DFT results

Calculations on a (010)-oriented surface of F4LiMn [P21/c] (4.6 Å thick film) with HSE06 yield a mean NN distance of 1.830 Å, a height difference between the highest and lowest nuclei in the film of 4.201 Å and a smallest interatomic separation of 1.808 Å. With r2SCAN+D3(BJ), we obtain for Nb3S [C2] a density of states within about 0.4 eV of the Fermi energy of 0.575 states/eV per atom.